Simulation summary

[r2SCAN on r2SCAN+rVV10 geometries] pristine β-Ga2O3(010), surface Ga atom (bonded to 5 O; 1.7 Å below the adsorbate-free surface's top heavy atom) beside the adsorbed product of the step TiCl4 → TiCl3* + Cl*, adsorption density 0.73 nm⁻² (remark: the surface is metastable, as it has a lower form; the product may have lower forms): ground-state Bader charge of Ga = 1.94 e, QTAIM charge of Ga in the presence of the core hole, including the hole's charge = 2.29 e